Computed values

DFT (r2SCAN) run on rhombohedral Ba13La2Ti16O48(01-12) surface (No. 160) (remark: may be polar) finished: surface energy per unit area = 1.01 J m⁻²
DFT (r2SCAN) run on hexagonal SiP(0001) surface (No. 194) finished: surface energy per unit area = 0.03 J m⁻²
r2SCAN+rVV10 run on orthorhombic RbNbSe3(012) surface (No. 19) (remark: perhaps lowered by a distortion) finished: surface energy per unit area = 0.36 J m⁻²
DFT (r2SCAN) run on triclinic Cs3(P2O2F10)(PF6) (No. 2), (001) surface finished: surface energy per unit area = 0.08 J m⁻²